Simulation summary

transition-state theory on optB88-vdW//r2SCAN+rVV10 (no better than guessing on published processes) run on pristine Cu(111) against a methylated amorphous SiO2 model of SiOCH bearing 2.8 Si-CH3 and 1.4 OH groups per nm², initial uptake of tricarbonyl(2,3-dimethylbutadiene)ruthenium after the inhibitor acetic acid (100 Pa; a layer with a one-molecule gap in each cell wherever it stays, which leaves SiOCH with none), precursor gas at 10 Pa (remark: r2SCAN+rVV10 missed its lab check on sticking probabilities; first steps on ideal surfaces, not a film's selectivity; one patch of a glass that a learned potential made; the limits are for a further step that takes 1 s or no time; the slab may have a lower form; this approach missed its lab check on selectivity; uptake on Cu(111) is rough; uptake on SiOCH may be too low) finished: lower limit of log10 of the uptake rate on Cu(111) over that on SiOCH (250 °C) = -10.8, lower limit of log10 of the uptake rate on Cu(111) over that on SiOCH (350 °C) = -9.2, upper limit of log10 of the uptake rate on Cu(111) over that on SiOCH (250 °C) = -8.9, upper limit of log10 of the uptake rate on Cu(111) over that on SiOCH (350 °C) = -6.7